Compound  Functional  Remark  Result
silica/NiRu interface  r2SCAN  a learned potential made the glass  effective work function 4.247 eV; work function of the parted electrode 4.516 eV; unrelaxed work of separation 0.750 J/m²
alumina/crystalline CdTi interface  r2SCAN  a learned potential made the glass; this method failed its lab check  effective work function 3.644 eV